Computed values

Formula & Case & Functional & Remark & Initial-state ΔBE(O 1s) vs. the O mean in the defect-free film [eV] & O 1s binding energy shift in the initial-state approximation, relative to the same atom without the defect [eV] \\
\hline
Ga$_{2}$O$_{3}$ in the amorphous phase & O atom (bonded to 2 Ga; 3.13 Å from the defect) at an O vacancy holding one H (charge -1; as H on metal; the missing O was bonded to 3 Ga; nearest metals Ga at 1.5 Å, Ga at 1.8 Å, Ga at 2.2 Å, Ga at 3.3 Å and Ga at 3.4 Å) & r²SCAN & not checked against measurements; a learned potential made the glass; metals trap two of the electrons; without the cell's charged background, about 0.2 eV higher per unit of positive charge; with the core hole its sign may differ & -0.98 & 0.10 \\
amorphous In-Ga oxide (In:Ga = 2:1) & O atom (bonded to 3 In and 1 Ga; 3.70 Å from the defect) at an O vacancy (charge +2; the missing O was bonded to 4 In; nearest metals In at 2.2 Å, In at 2.3 Å, In at 2.3 Å, In at 2.5 Å and In at 3.6 Å) & r²SCAN & not checked against measurements; a learned potential made the glass; without the cell's charged background, about 0.2 eV higher per unit of positive charge; with the core hole its sign may differ & 0.12 & 0.11 \\
amorphous InGaO_x (In/Ga = 1/2) & O atom (bonded to 1 In and 2 Ga; 2.35 Å from the defect) at an O vacancy holding two H (charge 0; as two H on metals; the missing O was bonded to 1 In and 2 Ga; nearest metals Ga at 2.0 Å, Ga at 2.2 Å, In at 2.3 Å, Ga at 2.8 Å and Ga at 3.5 Å) & r²SCAN & not checked against measurements; a learned potential made the glass; with the core hole its sign may differ & -0.50 & 0.05 \\
InGaZnO$_{4}$ in the amorphous phase & O atom (bonded to 1 In and 3 Zn; 3.48 Å from the defect) at interstitial H (charge +1; as a hydroxyl; nearest metals Zn at 2.6 Å, In at 2.6 Å, Ga at 2.6 Å, In at 2.7 Å and Zn at 2.8 Å) & r²SCAN & not checked against measurements; a learned potential made the glass; includes a lasting rearrangement of the glass; without the cell's charged background, about 0.2 eV higher per unit of positive charge; with the core hole its sign may differ & 0.33 & 0.23 \\
amorphous In-Zn oxide (In:Zn = 1:5) & O atom (bonded to 4 Zn; 3.19 Å from the defect) at an O vacancy (charge +2; the missing O was bonded to 4 Zn; nearest metals Zn at 2.2 Å, Zn at 2.2 Å, Zn at 2.3 Å, Zn at 2.6 Å and In at 2.9 Å) & r²SCAN & not checked against measurements; a learned potential made the glass; without the cell's charged background, about 0.2 eV higher per unit of positive charge; with the core hole its sign may differ & 0.45 & 0.17 \\
amorphous oxide with a metal composition of In:Ga:Zn = 2:1:3 & O atom (bonded to 1 In and 2 Ga; 3.27 Å from the defect) at interstitial H (charge -1; as a hydroxyl; nearest metals Zn at 2.4 Å, Ga at 2.4 Å, Zn at 2.4 Å, Zn at 2.7 Å and Ga at 3.1 Å) & r²SCAN & not checked against measurements; a learned potential made the glass; it may ionize in a larger cell; metals trap two of the electrons, and in HSE06 such forms are almost never as stable as charge +1; without the cell's charged background, about 0.2 eV higher per unit of positive charge; with the core hole its sign may differ & 0.21 & 0.12 \\
amorphous oxide with a metal composition of In:Ga:Zn = 3:2:1 & O atom (bonded to 2 In and 1 Ga; 2.65 Å from the defect) at an O vacancy (charge +2; the missing O was bonded to 1 In, 2 Ga and 1 Zn; nearest metals In at 2.3 Å, Zn at 2.4 Å, Ga at 2.6 Å, Ga at 2.7 Å and Ga at 3.1 Å) & r²SCAN & not checked against measurements; a learned potential made the glass; without the cell's charged background, about 0.2 eV higher per unit of positive charge; with the core hole its sign may differ & 0.15 & -0.04 \\
amorphous GaZnO_x (Ga/Zn = 5/1) & O atom (bonded to 3 Ga; 3.99 Å from the defect) at an O vacancy (charge 0; the missing O was bonded to 3 Ga; nearest metals Ga at 1.3 Å, Ga at 1.4 Å, Ga at 3.0 Å, Ga at 3.2 Å and Ga at 3.5 Å) & r²SCAN & not checked against measurements; a learned potential made the glass; includes a lasting rearrangement of the glass; with the core hole its sign may differ & 0.56 & 0.09 \\
amorphous oxide with a metal composition of In:Ga:Zn = 2:1:1 & O atom (bonded to 3 In; to 3 In and 1 Zn without the defect; 2.42 Å from the defect) at an O vacancy (charge +2; the missing O was bonded to 3 In and 1 Zn; nearest metals In at 2.2 Å, In at 2.4 Å, In at 2.4 Å, Zn at 2.9 Å and Ga at 3.5 Å) & r²SCAN & not checked against measurements; a learned potential made the glass; includes a lasting rearrangement of the glass; without the cell's charged background, about 0.2 eV higher per unit of positive charge; with the core hole its sign may differ & -0.03 & 0.58 \\
amorphous GaZnO_x (Ga/Zn = 1/2) & O atom (neighbours Zn at 1.89 Å (which has 4 O), Zn at 1.91 Å (4 O), Zn at 2.00 Å (3 O), Zn at 2.04 Å (4 O); 3.69 Å from the defect) at an O vacancy holding one H (charge -1; as H on metal; the missing O was bonded to 1 Ga and 3 Zn; nearest metals Ga at 1.8 Å, Zn at 2.1 Å, Zn at 2.2 Å, Zn at 2.8 Å and Zn at 3.2 Å) & r²SCAN & not checked against measurements; a learned potential made the glass; metals trap two of the electrons, and in HSE06 such forms are almost never as stable as charge +1; without the cell's charged background, about 0.2 eV higher per unit of positive charge; with the core hole its sign may differ & -0.05 & 0.83 \\
amorphous InZnO_x (In/Zn = 2/1) & O atom (bonded to 3 In and 1 Zn; 2.47 Å from the defect) at an O vacancy with one H 3.3 Å away (charge -1; as H on metal; the missing O was bonded to 3 In and 1 Zn; the metals nearest to the vacant site are In at 1.8 Å, In at 1.9 Å, In at 2.0 Å, In at 3.4 Å and In at 3.5 Å) & r²SCAN & not checked against measurements; a learned potential made the glass; metals trap two of the electrons, and in HSE06 such forms are almost never as stable as charge +1; without the cell's charged background, about 0.2 eV higher per unit of positive charge; with the core hole its sign may differ & 0.27 & -0.12 \\
amorphous InZnO_x (In/Zn = 1/2) & O atom (bonded to 2 In and 2 Zn; 3.20 Å from the defect) at an O vacancy (charge +2; the missing O was bonded to 2 In and 1 Zn; nearest metals In at 2.1 Å, Zn at 2.2 Å, In at 2.3 Å, Zn at 2.6 Å and Zn at 3.2 Å) & r²SCAN & not checked against measurements; a learned potential made the glass; without the cell's charged background, about 0.2 eV higher per unit of positive charge; with the core hole its sign may differ & -0.06 & 0.40 \\
amorphous In-Ga oxide (In:Ga = 3:1) & O atom (bonded to 4 In; 3.46 Å from the defect) at an O vacancy holding one H (charge +1; as H on metal; the missing O was bonded to 3 In and 1 Ga; nearest metals Ga at 2.0 Å, In at 2.1 Å, In at 2.2 Å, In at 2.4 Å and In at 3.6 Å) & r²SCAN & not checked against measurements; a learned potential made the glass; without the cell's charged background, about 0.2 eV higher per unit of positive charge; with the core hole its sign may differ & -0.03 & 0.19 \\
amorphous GaZnO_x (Ga/Zn = 2/1) & O atom (bonded to 3 Ga; 2.70 Å from the defect) at an O vacancy (charge +2; the missing O was bonded to 2 Ga and 1 Zn; nearest metals Ga at 1.9 Å, Ga at 2.1 Å, Zn at 2.5 Å, Ga at 3.4 Å and Ga at 3.5 Å) & r²SCAN & not checked against measurements; a learned potential made the glass; without the cell's charged background, about 0.2 eV higher per unit of positive charge; with the core hole its sign may differ & 0.34 & 0.47 \\
amorphous oxide with a metal composition of In:Ga:Zn = 1:1:4 & O atom (bonded to 4 Zn; 3.44 Å from the defect) at an O vacancy (charge +2; the missing O was bonded to 1 Ga and 3 Zn; nearest metals Ga at 1.8 Å, Zn at 2.0 Å, Zn at 2.3 Å, Zn at 2.5 Å and Ga at 2.9 Å) & r²SCAN & not checked against measurements; a learned potential made the glass; without the cell's charged background, about 0.2 eV higher per unit of positive charge; with the core hole its sign may differ & 0.60 & 0.39 \\
amorphous InZnO_x (In/Zn = 5/1) & O atom (bonded to 2 In and 1 Zn; to 3 In and 1 Zn without the defect; 2.15 Å from the defect) at an O vacancy (charge +2; the missing O was bonded to 2 In and 1 Zn; nearest metals Zn at 2.1 Å, In at 2.5 Å, In at 2.5 Å, Zn at 2.6 Å and In at 3.4 Å) & r²SCAN & not checked against measurements; a learned potential made the glass; without the cell's charged background, about 0.2 eV higher per unit of positive charge; with the core hole its sign may differ & -0.03 & 0.15 \\
amorphous GaZnO_x (Ga/Zn = 1/1) & O atom (bonded to 4 Zn; 2.91 Å from the defect) at interstitial H (charge -1; as H on metal; nearest metals Zn at 1.7 Å, Zn at 1.8 Å, Zn at 2.3 Å, Zn at 2.4 Å and Zn at 2.7 Å) & r²SCAN & not checked against measurements; a learned potential made the glass; usually not the lowest form at this charge; includes a lasting rearrangement of the glass; without the cell's charged background, about 0.2 eV higher per unit of positive charge; with the core hole its sign may differ & 0.27 & -0.16 \\
amorphous InGaO_x (In/Ga = 1/5) & O atom (bonded to 1 In and 2 Ga; 2.96 Å from the defect) at an O vacancy (charge 0; the missing O was bonded to 4 Ga; nearest metals Ga at 1.9 Å, Ga at 1.9 Å, Ga at 2.4 Å, Ga at 2.8 Å and Ga at 3.1 Å) & r²SCAN & not checked against measurements; a learned potential made the glass; includes a lasting rearrangement of the glass; with the core hole its sign may differ & 0.21 & -0.06 \\
amorphous oxide with a metal composition of In:Ga:Zn = 1:3:6 & O atom (neighbours Ga at 1.94 Å (which has 4 O), Zn at 2.00 Å (5 O), Zn at 2.03 Å (4 O), In at 2.17 Å (5 O); 2.52 Å from the defect) at an O vacancy (charge +2; the missing O was bonded to 1 In, 1 Ga and 2 Zn; nearest metals Ga at 2.2 Å, Zn at 2.2 Å, Zn at 2.3 Å, In at 2.5 Å and Zn at 2.9 Å) & r²SCAN & not checked against measurements; a learned potential made the glass; without the cell's charged background, about 0.2 eV higher per unit of positive charge; with the core hole its sign may differ & 0.94 & 0.74 \\
amorphous In-Ga-Zn oxide (In:Ga:Zn = 10:1:1) & O atom (bonded to 2 In and 1 Zn; 3.39 Å from the defect) at an O vacancy (charge 0; the missing O was bonded to 3 In and 1 Ga; nearest metals Ga at 1.5 Å, In at 2.2 Å, In at 2.2 Å, In at 2.8 Å and In at 3.6 Å) & r²SCAN & not checked against measurements; a learned potential made the glass; the structure isn't a minimum in HSE06; includes a lasting rearrangement of the glass; with the core hole its sign may differ & -0.08 & 0.05 \\
amorphous GaZnO_x (Ga/Zn = 1/5) & O atom (bonded to 4 Zn; 3.32 Å from the defect) at an O vacancy (charge +2; the missing O was bonded to 1 Ga and 2 Zn; nearest metals Ga at 2.4 Å, Zn at 2.7 Å, Zn at 2.7 Å, Zn at 2.7 Å and Zn at 2.8 Å) & r²SCAN & not checked against measurements; a learned potential made the glass; without the cell's charged background, about 0.2 eV higher per unit of positive charge; with the core hole its sign may differ & -0.23 & -0.16 \\
amorphous InGaO_x (In/Ga = 1/1) & O atom (bonded to 1 In and 2 Ga; 2.86 Å from the defect) at an O vacancy holding one H (charge +1; as H on metal; the missing O was bonded to 3 In and 1 Ga; nearest metals Ga at 1.9 Å, In at 2.3 Å, In at 2.6 Å, In at 2.7 Å and Ga at 3.6 Å) & r²SCAN & not checked against measurements; a learned potential made the glass; without the cell's charged background, about 0.2 eV higher per unit of positive charge; with the core hole its sign may differ & 0.74 & 0.09 \\